Computed values

BaSrAl4O8 (P-31m, No. 162), neutral Sr_i, 42-atom supercell, elemental reference states by PBEsol → energy of formation 4.5 eV
BaTeI (C2/m, No. 12), neutral Vac_I, 30-atom supercell, elemental reference states by HSE06 (remark: doubtful: it includes the strain energy of another functional's geometry) → energy of formation 2.8 eV